Computed values

GaIn$_{3}$Sb$_{3}$N (Pm); PBEsol; D$_{calc}$: 6.064 g/cc; mean nearest-neighbour (NN) spacing: 2.408 Å; a: 6.867 Å; unit cell dimension b: 4.185 Å; length of lattice vector c: 7.562 Å; conventional unit-cell parameter β: 90.34 degrees